Within r2SCAN+SOC, a neutral vacant platinum site (Va_Pt) (next to 6 Al, 4 Nb and 2 Pt) in Al4Pt2MoNb in Pmm2, No. 25 (relative to the pure elements, supercell of 32 atoms) (remark: doubtful: it includes the strain energy of another functional's geometry) is found to have an E_form of 1.0 eV. Within r2SCAN, a neutral vacant ruthenium site (Va_Ru) (next to 8 Al, 1 Ni and 5 Ru) in Al6Ni2CoRu3 in Amm2, No. 38 (relative to the pure elements, supercell of 24 atoms) is found to have an E_form of 1.5 eV. Neutral antisite tellurium on the selenium sublattice (Te_Se) (site 1 of 2) in Cd4SSe2Te in Pma2, No. 28 (relative to the pure elements, supercell of 32 atoms) was studied in r2SCAN+SOC (remark: doubtful: it includes the strain energy of another functional's geometry), where its E_form equals 0.5 eV. Within rev-vdW-DF2, a neutral vacant tin site (Va_Sn) in Sn2Al3RuY3 in P31m, No. 157 (relative to the pure elements, supercell of 27 atoms) (remark: doubtful: it includes the strain energy of another functional's geometry) is found to have an E_form of 2.3 eV.